Calculated properties

formula & symmetry & case & method & remark & result \\
\hline
Mg6InSn & P4/mmm & 119Sn Mössbauer spectrum & r²SCAN & - & Sn isomer shift relative to CaSnO3 or SnO2 2.06 mm/s; nuclear quadrupole splitting of Sn -0.10 mm/s; zz component of the Sn electric-field-gradient tensor in its principal axis system 1.25 ×10²¹ V/m²; Sn quadrupolar asymmetry parameter η_Q 0.00 \\
YScCr2B8 & Pmc21 & - & r²SCAN & - & Drude plasma energy ħΩ_p 0.74 eV; Fermi-surface rms average of v_F 2.30 ×10⁵ m/s; product of electrical resistivity ρ and carrier mean free path λ 216 ×10⁻¹⁶ Ω m²; smallest principal plasma frequency 0.63 eV; max. plasma freq. 0.79 eV; product of bulk resistivity and mean free path (ρ_0λ) along the optimal axis 182 ×10⁻¹⁶ Ω m² \\
TiMo & Cmmm & - & r²SCAN & - & Drude plasma energy ħΩ_p 4.31 eV; Fermi-surface rms average of v_F 3.22 ×10⁵ m/s; product of electrical resistivity ρ and carrier mean free path λ 9.26 ×10⁻¹⁶ Ω m²; smallest principal plasma frequency 2.85 eV; max. plasma freq. 4.91 eV; product of bulk resistivity and mean free path (ρ_0λ) along the optimal axis 7.15 ×10⁻¹⁶ Ω m² \\
NiSbO2 & R-3m & - & r2SCAN+U & - & mean atoms-in-molecules (AIM) basin volume for Ni 8.8 Å³; mean atoms-in-molecules (AIM) basin volume for Sb 19.4 Å³; mean atoms-in-molecules (AIM) basin volume for O 11.8 Å³ \\
LaIrC2 & Cc & - & r²SCAN & metallic, and in good metals electrons carry most of the heat & bulk modulus divided by modulus of rigidity 2.63; longitudinal sound velocity 5.14 km/s; transverse acoustic velocity 2.58 km/s; mean sound speed 2.89 km/s; T_Debye 348 K; κ_min 0.93 W/m·K \\
Ta3SiTe6 & Pnma & - & HSE & - & computed band gap E_g 0.00 eV \\
Y3Ni3Ga & Cmcm & - & r²SCAN & - & worst-axis ρ_0λ 23.6 ×10⁻¹⁶ Ω m² \\
V2NiRh9 & P4/mmm & - & r²SCAN & - & Drude plasma energy ħΩ_p 3.92 eV; Fermi-surface rms average of v_F 3.02 ×10⁵ m/s; product of electrical resistivity ρ and carrier mean free path λ 11.1 ×10⁻¹⁶ Ω m²; smallest principal plasma frequency 3.70 eV; max. plasma freq. 4.03 eV; product of bulk resistivity and mean free path (ρ_0λ) along the optimal axis 10.4 ×10⁻¹⁶ Ω m² \\